Simulation summary

[PBEsol] Nb7P4 (space group #12): superconducting energy gap = 0.35 meV, relative spread of the superconducting gap = 32 %, superconducting London penetration depth = 96 nm, ξ = 100 nm, electronic specific heat coefficient γ including electron-phonon enhancement = 21 mJ/(K² mol of formula units), N_↑(EF) + N_↓(EF) = 0.53 per eV per atom